Formula	Space group	Theory	Theoretical band-gap energy [eV]	expt.
monoclinic CsRbS3Sn	C2/m, no. 12	HSE06 hybrid DFT	3.48	-
C$_{5}$H$_{9}$NO$_{5}$Rh	P$\bar{1}$	HSE06 hybrid DFT	3.94	-
TiTlNaCl$_{6}$	P312	HSE06 hybrid DFT	2.45	-
PdBa$_{2}$Si	R3m	HSE06 hybrid DFT	0.00	-
In$_{2}$MnCl$_{2}$F$_{2}$	C2/m	HSE06 hybrid DFT	2.74	-
Ca$_{5}$GeBi$_{2}$	Pnma	r²SCAN+rVV10	0.48	-
MgBaH$_{4}$	Cmcm	HSE06 hybrid DFT	3.28	-
Ba3AuAs	C2/m	HSE06 hybrid DFT	0.00	-
GaInMg$_{2}$Ba	I4mm	r2SCAN meta-GGA	0.00	-
HfSrO$_{3}$	R$\bar{3}$	HSE06 hybrid DFT	6.19	HfSrO3 (cubic perovskite, Pm-3m): band gap 6.1 eV
K$_{3}$Rb$_{3}$Te$_{2}$S$_{4}$	P$\bar{6}$2m	HSE06 hybrid DFT	1.20	-
ZnPb$_{2}$O$_{2}$Br$_{2}$	C2/m	r²SCAN+rVV10	2.65	-
AlAg$_{15}$Mg$_{4}$	P4/mmm	r2SCAN meta-GGA	0.00	-
NaAc2InTe4	P2/m	HSE06 hybrid DFT	1.09	-
FeMn$_{3}$	I4/mmm	r2SCAN meta-GGA	0.00	-
Ca$_{4}$GeBr$_{4}$	C2/m	HSE06 hybrid DFT	0.98	-
CuLaBr$_{4}$	C2/c	HSE06 hybrid DFT	3.95	-
La$_{2}$I$_{5}$Cl	Pm	r²SCAN+rVV10	2.64	-
C$_{4}$H$_{6}$CdO$_{6}$	P$\bar{1}$	HSE06 hybrid DFT	4.31	-
CoPO$_{4}$	Pca2$_{1}$	r²SCAN+U	1.63	-
Tl2Zn(SeO4)2·6H2O	P21/c	HSE06 hybrid DFT	5.43	-
CdAcIO$_{6}$	P312	HSE06 hybrid DFT	3.88	-
Ga$_{4}$LaCa$_{3}$	P4/mmm	r2SCAN meta-GGA	0.00	-
Cd$_{2}$Br$_{3}$Cl	Pm	HSE06 hybrid DFT	4.09	-